RPBE on rescaled r2SCAN geometries gives the chlorine interstitial ($\mathrm{Cl_{i}}$) in W (space group Im$\bar{3}$m, No. 229) (most stable site, Cl next to 4 W, Cl taken from HCl with release of H2) (remark: not checked against measurements) a solution energy without ZPE correction of 9.22 eV and a heat of solution with the ZPE correction calculated in r2SCAN of 9.26 eV.